First-principles data

## CsLiGa$_2$H$_8$ (space group R$\bar{3}$)
r²SCAN results
E$_{hull}$: 12 meV per atom
cohesive energy of the solid: 2.43 eV per atom
density: 2.61 g/cm3

## Mg$_2$HfZr (space group P4mm)
r²SCAN results
density of states at the Fermi level: 0.51 per eV per atom

## Rb$_2$Pa(IO$_3$)$_6$ (space group R$\bar{3}$)
r²SCAN results
main component V$_{zz}$ of the EFG tensor at Rb: 3.45 ×10²¹ V/m²
rubidium electric field gradient (EFG) asymmetry parameter: 0.00
absolute value of the nuclear quadrupole coupling constant of rubidium: 11.1 MHz
highest nuclear quadrupole resonance frequency of rubidium: 5.57 MHz
main component V$_{zz}$ of the EFG tensor at I: -57.6 ×10²¹ V/m²
iodine electric field gradient (EFG) asymmetry parameter: 0.37

## FeTi$_3$V$_2$(PO$_4$)$_6$ (space group R3)
r2SCAN+U results
formation enthalpy: -2.7 eV per atom

## Nb$_2$Mn$_3$Pt (space group P6$_3$/mmc)
r2SCAN with spin–orbit coupling results
magnetocrystalline anisotropy constant: 1.45 MJ/m³
magnetocrystalline energy: 0.28 meV per magnetic atom

## Mg$_2$WPd$_9$ (space group P4/mmm)
r²SCAN results
remark: metallic, and in good metals electrons carry most of the heat
B/G ratio: 2.47
longitudinal sound velocity: 4.80 km/s
shear-wave speed c$_s$: 2.46 km/s
average speed of sound: 2.76 km/s
Debye temperature: 332 K
minimum lattice thermal conductivity: 0.89 W/(m K)

## CoRhAl2 (space group P4/mmm)
r²SCAN results
occupation n_3d per Co atom: 8.0
band center ε_3d − E$_F$ of occupied Co states: -2.06 eV
occupation n_4d per Rh atom: 8.5
band center ε_4d − E$_F$ of occupied Rh states: -3.57 eV
occupation n_3p per Al atom: 2.2
band center ε_3p − E$_F$ of occupied Al states: -4.48 eV

## CaInSn$_2$ (space group P4/mmm)
r²SCAN results
formation enthalpy: -0.4 eV per atom

## Ag$_3$Bi$_8$S$_{13}$ (space group C2/m)
r2SCAN+rVV10 results
Ag 4d partial density of states at the Fermi level per eV per Ag atom: 0.010
Bi 6s partial density of states at the Fermi level per eV per Bi atom: 0.005
Bi 6p partial density of states at the Fermi level per eV per Bi atom: 0.27
S 3p partial density of states at the Fermi level per eV per S atom: 0.045

## Ca2Pd6B (space group Fm-3m)
r²SCAN results
interband ε$_2$ at 0.5 eV: 17
interband ε$_2$ at 0.75 eV: 4.7
interband ε$_2$ at 1 eV: 13
interband ε$_2$ at 1.25 eV: 31
interband ε$_2$ at 1.5 eV: 34
interband ε$_2$ at 2 eV: 18

## HfNbSe$_4$ (space group P2/m)
r2SCAN+rVV10 results
colour parameter L*: 62
a* value: 7
yellowness (b*): 10
CIE 1976 a,b chroma: 12

## La$_2$NiIr$_4$P$_3$ (space group P$\bar{4}$m2)
r²SCAN results
absolute value of the spin moment μ$_S$ at the Ni site (SOC included): 0.42 μB
net spin magnetic moment including spin–orbit interaction: 0.49 μB per formula unit